Simulation summary

| Compound | Symmetry | Case | Functional | Remark | Result |
|---|---|---|---|---|---|
| initially bare m-ZrO2(-111) after substitution of 3.0 O/nm² by 2 Cl per O removed | - | reaction O(surface) + 2 HCl(g) → 2 Cl(surface) + H2O(g), 1.33 nm² supercell | RPBE//r2SCAN+rVV10 | not checked against measurements | ΔEr averaged over coverage from 0 to this value -0.83 eV; incremental reaction energy, averaged from 1.5 per nm² up to this coverage -0.40 eV |
| gaseous Cr(CO)2⁻ | - | anion of: dicarbonylchromium | ωB97M-V//ωB97X-D3(BJ) | a ground state's spin is unsure; spin-contaminated | spin multiplicity of the lowest electronic state 4 |
| an isolated pair of neutral He and Os atoms | - | lowest electronic state found, relative to the separate atoms | scalar-relativistic Hartree-Fock | not checked against measurements | interatomic potential at 0.35 Å 689.6 eV; interatomic potential at 0.4 Å 487.7 eV; interatomic potential at 0.45 Å 351.3 eV; interatomic potential at 0.5 Å 257.0 eV |
| surface obtained from bare a-InGaZnO4 by exchanging 0.9 O per nm² for 2 Br apiece | - | 1.16 nm² supercell | r2SCAN+rVV10 | one patch of a glass that a learned potential made | broken backbonds per supercell 0.0 |
| zincblende aluminum monophosphide | No. 216 | Cr_Al | r2SCAN | - | Q_Bader(Cr), q = +1 1.14 e; Q_Bader(Cr), q = 0 1.12 e; Q_Bader(Cr), q = -1 1.01 e |
| gaseous ZnH | - | name: zinc monohydride | B2GP-PLYP-D3(BJ)//ωB97X-D3(BJ) | not checked against measurements | vertical ionization energy 7.91 eV; ionization energy (adiabatic) 7.87 eV; E(neutral) − E(anion) with both at the neutral equilibrium geometry 0.63 eV; adiabatic electron affinity (AEA) 0.72 eV; vertical detachment energy of the anion 0.83 eV |
| slab model of the tetragonal Hf0.5Zr0.5O2 (110) surface (P42/nmc, free-standing, 6 cation layers) | - | indices based on a 3.6 × 3.6 × 5.2 Å unit cell, layered Hf/Zr ordering, 2 adsorbed H2O per face, 26 Å² surface cell | r2SCAN+rVV10 | not checked against measurements; it may have no barrier to the lower form; only metastable | mean cation–anion bond length in cation layer 1 (numbered from the surface, average of the two faces) 2.192 Å; mean cation–anion bond length in cation layer 2 (numbered from the surface, average of the two faces) 2.129 Å; mean cation–anion bond length in cation layer 3 (numbered from the surface, average of the two faces) 2.155 Å |
| Nb | Im-3m | Co migration by the vacancy mechanism, path: the lowest for long-range travel, on Nb's site, paired with a vacancy of Nb | RPBE | an unconfirmed saddle; the same calculation in PBEsol missed its lab check | ΔVm (> 0 if the migration barrier rises under compression) 3.2 Å3; strain derivative of the migration barrier for biaxial strain in the (110) plane (tensile positive), minimum over orientations -38 meV/%; strain derivative of the migration barrier for biaxial strain in the (110) plane (tensile positive), maximum over orientations 4 meV/%; strain coefficient of the migration energy under uniaxial tension along [100] -10 meV/% |
| gas-phase dissociative electron attachment e⁻ + Te(iPr)Cl → TeCl⁻ + iPr | - | - | CCSD(T)//ωB97X-D3(BJ) | not checked against measurements | thermochemical threshold at 0 K -0.19 eV |
| Mo5Si3 (pentamolybdenum trisilicide) | No. 140 | molybdenum antisite on the silicon site paired with silicon interstitial, most stable configuration found | r2SCAN + dilute-defect thermodynamics with r2SCAN vibrations | not checked against measurements | log10 of the equilibrium defect site fraction (per lattice site) at 400 °C, on-stoichiometry -37.9; log10 ceq (per lattice site) at 400 °C, Mo-rich by 0.2 at.% -35.6; log10 ceq (per lattice site) at 400 °C, Si-rich by 0.2 at.% -40.6 |
| SiC | P63mc | interstitial Li at the triple Shockley stacking fault (5,3) on (0001), 4H polytype, Zhdanov numbers counted towards the Si face, charge +1 | PBEsol on rescaled r2SCAN geometries (VASP) | not checked against measurements; uncertain by about 0.01 eV from the potential step across the fault | ΔE_seg (most stable site in or adjacent to the polar fault vs. the side where the guest is lower in energy, < 0 if bound) 0.064 eV |
| dissociative electron attachment to gas-phase BH2 yielding BH⁻ + H | - | - | ωB97M-V//ωB97X-D3(BJ) | not checked against measurements | thermochemical threshold at 0 K 3.32 eV |
| one Pb atom on defect-free freestanding single-layer 1T-ZrS2 | - | - | RPBE on r2SCAN+rVV10 geometries | not checked against measurements; may not be converged; assumes that the spin changes freely | energy barrier for passing through the monolayer from the landing site 4.27 eV |
| surface dissociation step CH3CH* + * → CH3C* + H* on Co/Si-terminated CoSi2(110) | - | - | RPBE//rev-vdW-DF2 | a much lower path may exist | ETS − EIS, with the adsorbed reactant as initial state 1.27 eV |
| product complex of the gas-phase reaction WF6 + Si(OH)(OSiH3)3 → W(OSi(OSiH3)3)F5 + HF | - | singlet; second reactant: a molecular model of a lone silanol; surface modeled: silica | PW6B95-D3(BJ)//ωB97X-D3(BJ) | not checked against measurements | enthalpy at 298 K with respect to the infinitely separated reactants -51.0 kJ/mol |
| In-Ga-O in the amorphous phase (In:Ga at. ratio 1:1) | - | In atom (bonded to 4 O; to 5 O without the defect; 2.51 Å from the defect) at an O vacancy holding one H (charge +1; as H on metal; the missing O was bonded to 4 In; nearest metals In at 2.2 Å, In at 2.3 Å, In at 2.4 Å, In at 2.5 Å and In at 3.7 Å) | LAK on r2SCAN geometries | such values missed their lab check, which had only other elements; a learned potential made the glass | indium-115 quadrupolar coupling C_Q 365 MHz |